| Compound | Space group | Theory | Density of states within about 0.4 eV of the Fermi level [states/eV per atom] |
|---|---|---|---|
| ordered Hf0.5Zr0.5In3 | P4/nmm | vdW-DF-cx | 0.322 |